formula; system; functional; shortest bond of In (at its best place at the wall) [Å]; Bader charge of In (at its best place at the wall) [e]; shortest bond of In (in its preferred domain) [Å]; Bader charge of In (in its preferred domain) [e]
In substituting for Al at the 180° domain wall on (213̄0) in wurtzite AlN; IDB* model, kink interval 2½ cells, step mechanism: kink motion, charge: 0, wall area per defect: 123 Å²; r2SCAN+rVV10; 2.09; 1.56; 2.09; 1.56